compound  case  method  remark  result
amorphous InGaZnO4 cooled from the melt at 3 K/ps  hydroxyl's O at interstitial H (charge +1)  LAK with a full core hole on r²SCAN geometries  such values missed their lab check; a learned potential made the glass; some sites include a lasting rearrangement of the glass  onset of the O K-edge absorption (where the cross-section reaches 0.25 Mb, with 1 eV broadening, calibrated to ZnO's measured peak, mean over 33 sites) 533.53 eV; onset of the O K-edge absorption (where the cross-section reaches 0.25 Mb, with 1 eV broadening, calibrated to ZnO's measured peak, lowest of 33 sites) 532.86 eV; onset of the O K-edge absorption (where the cross-section reaches 0.25 Mb, with 1 eV broadening, calibrated to ZnO's measured peak, highest of 33 sites) 534.14 eV; scatter (1σ) of the onset of the O K-edge absorption (over 33 sites) 0.35 eV; onset of the O K-edge absorption (where the cross-section reaches 0.25 Mb, with 1 eV broadening, calibrated to ZnO's measured peak, mean over the 3 sites where it's bonded to 2 In) 533.29 eV; onset of the O K-edge absorption (where the cross-section reaches 0.25 Mb, with 1 eV broadening, calibrated to ZnO's measured peak, mean over the 5 sites where it's bonded to 2 In and 1 Zn) 533.42 eV
amorphous In-Ga-Zn oxide (In:Ga:Zn = 3:2:1)  O atom (neighbours Ga at 1.88 Å (which has 4 O), Zn at 2.07 Å (4 O), In at 2.10 Å (4 O), Zn at 2.49 Å (5 O); 2.48 Å from the defect) at an O vacancy (charge +2; the missing O was bonded to 1 In, 1 Ga and 2 Zn; nearest metals In at 2.2 Å, Zn at 2.3 Å, Ga at 2.5 Å, Zn at 2.6 Å and In at 3.6 Å), 1 eV broadening, energy scale calibrated to ZnO's measured peak  r²SCAN with half a core hole  such values missed their lab check; a learned potential made the glass; includes a lasting rearrangement of the glass  onset of the O K-edge absorption (where the cross-section reaches 0.25 Mb) 531.83 eV; centroid of the O K-edge absorption (over 528 to 548 eV) 538.29 eV; peak energy of the O K-edge absorption (1st of 2 peaks) 534.1 eV; peak energy of the O K-edge absorption (2nd of 2 peaks) 537.4 eV
gallium zinc oxide (amorphous, 1 Ga per 1 Zn)  O atom (neighbours Ga at 1.85 Å (which has 4 O), Ga at 1.86 Å (5 O), Zn at 2.00 Å (4 O); 1.65 Å from the defect) at an O vacancy (charge +2; the missing O was bonded to 2 Ga and 1 Zn; nearest metals Zn at 1.8 Å, Ga at 2.0 Å, Ga at 2.4 Å, Ga at 3.0 Å and Zn at 3.2 Å), broadening of 1 eV, energy axis shifted so the ZnO peak matches experiment  LAK with a full core hole on r²SCAN geometries  such values missed their lab check; a learned potential made the glass  onset of the O K-edge absorption (where the cross-section reaches 0.25 Mb) 532.35 eV; centroid of the O K-edge absorption (over 528 to 548 eV) 538.75 eV; peak energy of the O K-edge absorption (1st of 2 peaks) 533.6 eV; peak energy of the O K-edge absorption (2nd of 2 peaks) 540.1 eV
indium gallium oxide (amorphous, 2 In per 1 Ga)  O atom (neighbours Ga at 2.07 Å (which has 6 O), In at 2.11 Å (6 O), In at 2.14 Å (6 O), In at 2.42 Å (7 O); 3.67 Å from the defect) at an O vacancy (charge +2; the missing O was bonded to 2 In and 2 Ga; nearest metals In at 1.8 Å, Ga at 2.1 Å, In at 2.2 Å, Ga at 2.6 Å and Ga at 3.4 Å), broadening of 1 eV, energy axis shifted so the ZnO peak matches experiment  LAK with a full core hole on r²SCAN geometries  such values missed their lab check; a learned potential made the glass; includes a lasting rearrangement of the glass  onset of the O K-edge absorption (where the cross-section reaches 0.25 Mb) 531.86 eV; centroid of the O K-edge absorption (over 528 to 548 eV) 538.34 eV; peak energy of the O K-edge absorption (1st of 2 peaks) 534.0 eV; peak energy of the O K-edge absorption (2nd of 2 peaks) 537.3 eV
indium zinc oxide (amorphous, 1 In per 2 Zn)  O atom (neighbours Zn at 1.98 Å (which has 4 O), Zn at 1.99 Å (4 O), Zn at 2.00 Å (4 O), In at 2.08 Å (5 O); 2.38 Å from the defect) at an O vacancy (charge +2; the missing O was bonded to 2 In and 2 Zn; nearest metals In at 2.4 Å, Zn at 2.5 Å, Zn at 2.7 Å, In at 2.8 Å and Zn at 2.9 Å), broadening of 1 eV, energy axis shifted so the ZnO peak matches experiment  r²SCAN with a full core hole  such values missed their lab check; a learned potential made the glass; includes a lasting rearrangement of the glass  onset of the O K-edge absorption (where the cross-section reaches 0.25 Mb) 531.58 eV; centroid of the O K-edge absorption (over 528 to 548 eV) 538.89 eV; peak energy of the O K-edge absorption (1st of 5 peaks) 534.2 eV; peak energy of the O K-edge absorption (2nd of 5 peaks) 536.0 eV; peak energy of the O K-edge absorption (3rd of 5 peaks) 537.7 eV; peak energy of the O K-edge absorption (4th of 5 peaks) 543.9 eV
amorphous phase of In-Ga-Zn-O with 2:3:1 cation stoichiometry  O atom (neighbours Ga at 2.01 Å (which has 5 O), Ga at 2.03 Å (5 O), In at 2.10 Å (5 O), In at 2.39 Å (6 O)), no defects, quench #8, broadening = 1 eV, energy calibrated to expt. ZnO peak  r²SCAN with a full core hole  such values missed their lab check; a learned potential made the glass  onset of the O K-edge absorption (where the cross-section reaches 0.25 Mb) 532.02 eV; centroid of the O K-edge absorption (over 528 to 548 eV) 538.41 eV; peak energy of the O K-edge absorption (1st of 4 peaks) 534.1 eV; peak energy of the O K-edge absorption (2nd of 4 peaks) 536.6 eV; peak energy of the O K-edge absorption (3rd of 4 peaks) 540.0 eV; peak energy of the O K-edge absorption (4th of 4 peaks) 545.8 eV
amorphous phase of In-Ga-Zn-O with 5:1:6 cation stoichiometry  O atom (neighbours Zn at 2.03 Å (which has 5 O), In at 2.06 Å (5 O), In at 2.14 Å (5 O), In at 2.34 Å (6 O)), no defects, quench #5, broadening = 1 eV, energy calibrated to expt. ZnO peak  LAK with a full core hole on r²SCAN geometries  such values missed their lab check; a learned potential made the glass  onset of the O K-edge absorption (where the cross-section reaches 0.25 Mb) 531.65 eV; centroid of the O K-edge absorption (over 528 to 548 eV) 538.24 eV; peak energy of the O K-edge absorption (1st of 3 peaks) 534.3 eV; peak energy of the O K-edge absorption (2nd of 3 peaks) 538.7 eV; peak energy of the O K-edge absorption (3rd of 3 peaks) 547.0 eV
indium gallium oxide (amorphous, 1 In per 5 Ga)  O atom (neighbours Ga at 1.86 Å (which has 5 O), Ga at 1.89 Å (3 O), In at 2.11 Å (5 O); 2.44 Å from the defect) at an O vacancy (charge 0; the missing O was bonded to 3 Ga; nearest metals Ga at 1.4 Å, Ga at 1.6 Å, Ga at 2.8 Å, Ga at 3.2 Å and Ga at 3.4 Å), broadening of 1 eV, energy axis shifted so the ZnO peak matches experiment  r²SCAN with a full core hole  such values missed their lab check; a learned potential made the glass  onset of the O K-edge absorption (where the cross-section reaches 0.25 Mb) 532.45 eV; centroid of the O K-edge absorption (over 528 to 548 eV) 538.95 eV; peak energy of the O K-edge absorption (1st of 2 peaks) 534.1 eV; peak energy of the O K-edge absorption (2nd of 2 peaks) 540.8 eV